PBEsol+D3 run on triclinic LiCN4H2O (P-1, #2) finished: theoretical lowest direct band-gap energy E_dir = 4.682 eV
HSE06 run on KNOF2 (Pnma), (100) surface, 6.9 Å film finished: theoretical lowest direct band-gap energy E_dir = 5.183 eV
HSE06 run on monoclinic Ca2ZnNAs (P21/m, #11), (0 1 0) face, film 5.7 angstroms in thickness finished: theoretical lowest direct band-gap energy E_dir = 1.593 eV
HSE06 run on calcium magnesium oxide, (010)-cut slab, ≈9 Å thick, Mg → Cd substitution at the outermost Mg sites finished: theoretical lowest direct band-gap energy E_dir = 3.910 eV
HSEsol run on trigonal YGaN2 (P3m1, #156), (11-20) face, film 5.3 angstroms in thickness finished: theoretical lowest direct band-gap energy E_dir = 2.125 eV
HSE06 run on Rb2AgBiCl6 (I4/m), (100) surface, 3.7 Å film finished: theoretical lowest direct band-gap energy E_dir = 1.104 eV
N12 run on monoclinic In4Se3S (Pm, #6) finished: theoretical lowest direct band-gap energy E_dir = 0.597 eV
HSE06 run on CsO (Cmce) finished: theoretical lowest direct band-gap energy E_dir = 3.117 eV